First-principles data

Compound & Space group & Functional & Splitting of the top two valence bands [eV] \\
\hline
C21H12 & R3c & r2SCAN+rVV10 & 0.00 \\
SrRh2(P2O7)2 & P-1 & DFT-r2SCAN & 0.08 \\
C13H11N3O2 & P-1 & r2SCAN+rVV10 & 0.27 \\
HgC2NH2I2 & P-1 & r2SCAN+rVV10 & 0.04 \\
Bi2ZnZrO6 & R3 & DFT-r2SCAN & 0.05 \\
NaPdGaO4 & Imma & DFT-r2SCAN & 0.09 \\
Y3NbO7 & P-1 & DFT-r2SCAN & 0.01 \\
NaZr2V3O12 & R-3c & DFT-r2SCAN & 0.00 \\
Cs3TlCe2S6 & C2/m & r2SCAN+rVV10 & 0.61 \\
Cs2Nb3O5Cl7 & C2/c & r2SCAN+rVV10 & 0.00 \\
Hg2ZrS2 & P-3m1 & r2SCAN+rVV10 & 0.96 \\
Cd2SnGeP4 & I-4 & DFT-r2SCAN & 0.06 \\
Rb2Bi(IO3)5 & Aem2 & DFT-r2SCAN & 0.04 \\
Cs2InSn2Br7 & I4/mmm & r2SCAN+rVV10 & 0.27 \\
CdSe & P42/mnm & r2SCAN+rVV10 & 0.00 \\
RuCd2H6 & Fm-3m & DFT-r2SCAN & 0.00 \\
Tl3YI6 & C2 & r2SCAN+rVV10 & 0.33 \\
RbNaAgSb & P21/m & r2SCAN+rVV10 & 0.11 \\
K2Mg2Ge2O7 & P-31m & DFT-r2SCAN & 0.00 \\
KMgZnCl5 & C2/c & r2SCAN+rVV10 & 0.00 \\
LiNiPaSe3 & P21/m & DFT-r2SCAN & 0.03 \\
TlZn(SO4)Cl & P21/c & DFT-r2SCAN & 0.00 \\
Na2LiBr3 & C2/m & r2SCAN+rVV10 & 0.00 \\
RbCdPO4 & P21/m & DFT-r2SCAN & 0.00 \\